Simulation summary

With HSE, we obtain for a (100) film of La2Ru2Ga2C (about 13 Å thick (on the ordered crystal's own axes), with Al for the outermost Ga) a DOS within ~0.2 eV of EF of 0.441 states/eV per atom.

Calculations on a (100) film of Ag8Cu (about 9 Å thick ({731} on the underlying cubic axes), with Au for the outermost Ag) with GGA-PBEsol (remark: doubtful) yield a DOS within ~0.2 eV of EF of 0.271 states/eV per atom.

With r²SCAN, we obtain for the (11-20) hafnium lead carbide MAX phase surface (8.3 Å film) a DOS within ~0.2 eV of EF of 0.435 states/eV per atom.

Calculations on the (0 1 0) Pd3Au4 surface (Immm) (9.8 Å film) with r2SCAN+SOC yield a DOS within ~0.2 eV of EF of 0.573 states/eV per atom.

Calculations on the (110) surface of In6P2As3Sb (P2/m) (6.9 Å film) with DFT-LDA yield a DOS within ~0.2 eV of EF of 0.345 states/eV per atom.

Calculations on GdCo2B2 (I4/mmm) with HSE yield a DOS within ~0.2 eV of EF of 0.235 states/eV per atom, a spin polarization P close to the Fermi level of 13.47 % and a max. atomic spin moment ms of 7.100 μ_B.

Calculations on the (1 0 0) Y5SnSe4 surface (I4/m) (18.3 Å film) with HSE (remark: doubtful) yield a DOS within ~0.2 eV of EF of 0.300 states/eV per atom.

With HSE, we obtain for Ti5RuFe4 (P4/mmm) a DOS within ~0.2 eV of EF of 0.140 states/eV per atom.

Calculations on Mo3Ge2Si4 (I4/mmm) with HSE yield a DOS within ~0.2 eV of EF of 0.056 states/eV per atom.

With GGA-PBEsol, we obtain for the (0 1 0) ordered Hf0.5Ti0.5MoN2 surface (C2/m) (5.8 Å film) a DOS within ~0.2 eV of EF of 0.471 states/eV per atom.

With HSE, we obtain for ThIr2Ge2 (P4/nmm) (remark: doubtful) a DOS within ~0.2 eV of EF of 0.387 states/eV per atom.

Calculations on TiIrPdCu (F-43m) with HSE yield a DOS within ~0.2 eV of EF of 0.234 states/eV per atom and a mean Fermi speed of 4.939 10⁵ m/s.